First-principles data

formula; space group; functional; result
Sn5Ti3S12; Pm, No. 6; r2SCAN+rVV10; "electrons per atom (filled shells, Ti 3d) 2.5; band centre from the valence band top (filled shells, Ti 3d) -3.19 eV; electrons per atom (filled shells, Sn 5s) 1.7; band centre from the valence band top (filled shells, Sn 5s) -5.77 eV; electrons per atom (filled shells, Sn 5p) 1.8; electrons per atom (filled shells, S 3p) 4.6"
Zr2Cs3I9; P63/mmc, No. 194; r2SCAN+rVV10; "electrons per atom (filled shells, Cs 5p) 6.0; band centre from the valence band top (filled shells, Cs 5p) -9.17 eV; electrons per atom (filled shells, Zr 4d) 2.9; electrons per atom (filled shells, I 5p) 5.4; band centre from the valence band top (filled shells, I 5p) -3.19 eV"
Cs2MgGeO4; Pc; r2SCAN; "electrons per atom (filled shells, Cs 5p) 5.9; band centre from the valence band top (filled shells, Cs 5p) -7.23 eV; electrons per atom (filled shells, Ge 4s) 0.5; band centre from the valence band top (filled shells, Ge 4s) -6.22 eV; electrons per atom (filled shells, Ge 4p) 1.0; band centre from the valence band top (filled shells, Ge 4p) -3.20 eV"
CaMgAl3; I-4m2; r2SCAN; "electrons per atom (filled shells, Al 3p) 2.8; band centre from the Fermi level (filled shells, Al 3p) -2.64 eV"
Ga3La10As3; P-62m, No. 189; r2SCAN; "electrons per atom (filled shells, La 5d) 2.1; band centre from the Fermi level (filled shells, La 5d) -1.51 eV; electrons per atom (filled shells, La 4f) 0.1; band centre from the Fermi level (filled shells, La 4f) -1.17 eV; electrons per atom (filled shells, Ga 4s) 1.2; band centre from the Fermi level (filled shells, Ga 4s) -5.65 eV"
InZn2Zr; P4/mmm, No. 123; r2SCAN; "electrons per atom (filled shells, Zr 4d) 3.7; band centre from the Fermi level (filled shells, Zr 4d) -1.70 eV; electrons per atom (filled shells, Zn 3d) 9.9; band centre from the Fermi level (filled shells, Zn 3d) -7.24 eV; electrons per atom (filled shells, In 5s) 1.3; band centre from the Fermi level (filled shells, In 5s) -5.99 eV"
rubidium manganese bromide; P63/mmc, No. 194; r2SCAN+U+rVV10; "electrons per atom (filled shells, Rb 4p) 6.0; band centre from the valence band top (filled shells, Rb 4p) -9.95 eV; electrons per atom (filled shells, Mn 3d) 5.2; band centre from the valence band top (filled shells, Mn 3d) -3.20 eV; electrons per atom (filled shells, Br 4p) 5.6; band centre from the valence band top (filled shells, Br 4p) -1.96 eV"
Zn3Ti4Zr2N3; C2/c, No. 15; r2SCAN; "electrons per atom (filled shells, N 2p) 4.1; band centre from the Fermi level (filled shells, N 2p) -5.37 eV"